DFT results

crystal; system; functional; remark; result
4H-SiC(0001) with one Si–OH bond at every outermost Si atom; "band of the rock of CH3 bonded to N (the higher in wavenumber of 2 such; 3 modes per cell) at the reacting site after the step O-H* + Hf(NMe2)4 → O-Hf(NMe2)3* + HNMe2, 1.0 nm² surface cell"; r²SCAN+rVV10; "not checked against measurements; an idealized termination; the product may have lower forms"; out-of-plane IR intensity per cell 23 km/mol
loss of one H atom from adsorbed H2O to the Mo(110) surface, leaving OH* and H*, at a C6H6 precoverage of 1.7 per nm²; supercell area of 1.75 nm²; RPBE//rev-vdW-DF2; not checked against measurements; reaction energy at infinite separation of the adsorbed species -1.05 eV
interstitial O near the a-Al2O3/a-In3GaZn2O8 interface; depth of 1.3 Å in amorphous Al2O3 from interface 1, 2 O neighbor(s) in charge state +2, 3 Al neighbor(s) in charge state -2; r2SCAN; "one site in one model; a metastable level in HSE06; the glass itself may hold the carrier; the defect moves or rebonds away from this site; its depth differs with its charge; the same calculation in HSE06 missed its lab check"; -1/-2 trap level above the valence band edge of amorphous In3GaZn2O8 0.58 eV
ferroelectric orthorhombic HfO2; F–vacancy defect pair (F(O)–V(O)), charge 0, spin 1/2, on the O site with 3 Hf at a mean 2.10 Å and the O site with 4 Hf at a mean 2.18 Å, about C1 symmetry, nucleus: Hf with 7 O at 2.04 to 2.27 Å, 3.49 Å from the atom with the most spin; HSE06; "hardly checked against measurements for such a metal; the electron may be partly the host's own; the orbital term is left out, and may be large; the isotropic part lacks core polarization"; "smallest-magnitude principal value of the ¹⁷⁷Hf hyperfine tensor 8.64 MHz; principal component of A(¹⁷⁷Hf) with the second-largest magnitude 9.36 MHz; ¹⁷⁷Hf principal hyperfine coupling constant (largest in magnitude) 10.2 MHz"